compound, system, functional, remark, result
OH-terminated amorphous Al2O3 (7.2 OH nm⁻²), "MoCl5 adsorbed on a full inhibitor layer of ethanethiol (bound by EtSH + OH* → C2H5S* + H2O; 4.5 per nm²), less one molecule per cell,, lateral cell area: 1.11 nm²", transition-state theory on rev-vdW-DF2//r2SCAN+rVV10, not checked against measurements; one patch of a glass that a learned potential made; the slab has a lower form; with estimated vibrations, Arrhenius activation energy for molecular desorption (400 °C) 1.29 eV; decadic logarithm of the molecular desorption rate constant in s⁻¹ at 250 °C 6.3; decadic logarithm of the molecular desorption rate constant in s⁻¹ at 400 °C 9.1; decadic logarithm of the molecular desorption rate constant in s⁻¹ at 550 °C 10.8
amorphous SiO2 (4.1 OH per nm²) with Mo(NtBu)2(NMe2)2 chemisorbed at a surface O-H site as O-Mo(NtBu)2(NMe2)* after loss of one dimethylamine molecule, "H2 adsorbed, lateral cell area: 1.45 nm²", transition-state theory on optB88-vdW//r2SCAN+rVV10, not checked against measurements; one patch of a glass that a learned potential made; the slab has a lower form, Arrhenius activation energy for molecular desorption (250 °C) 0.01 eV; decadic logarithm of the molecular desorption rate constant in s⁻¹ at 150 °C 12.4; decadic logarithm of the molecular desorption rate constant in s⁻¹ at 250 °C 12.4; decadic logarithm of the molecular desorption rate constant in s⁻¹ at 350 °C 12.4; decadic logarithm of the molecular desorption rate constant in s⁻¹ at 450 °C 12.4